Simulation summary

Q: What does r2SCAN meta-GGA give for AlNi3MnLa in P-6m2, no. 187?
A: The colour parameter L* is 78, the CIELAB a* is 2, the b* (CIELAB color) is 2 and the C*ab is 3.

Task: estimate the r2SCAN meta-GGA result for LuPdZn in P-62m.
Answer: colour parameter L* 80, CIELAB a* 7, b* (CIELAB color) 10 and C*ab 12

Q: What does r2SCAN meta-GGA give for InZn4Ag3La2 in P-4m2, no. 115?
A: The colour parameter L* is 81, the CIELAB a* is -2, the b* (CIELAB color) is 8 and the C*ab is 8.

Task: estimate the r2SCAN meta-GGA result for Pd20Er3P6 in Fm-3m, no. 225.
Answer: colour parameter L* 74, CIELAB a* 3, b* (CIELAB color) 6 and C*ab 7